Simulation summary

## CaZn2Sb2 (P-3m1, No. 164), Zn-site Al, 1 out of 12
PBE results
substitution energy: 0.46 eV

## PtNiGeSi (Pmn2_1, No. 31)
PBEsol results
lattice constant a: 3.499 Å
lattice constant b: 5.506 Å
lattice constant c: 5.851 Å
density: 10.44 g/cm³
mean distance to the nearest neighbour: 2.399 Å
shortest distance between two atoms: 2.373 Å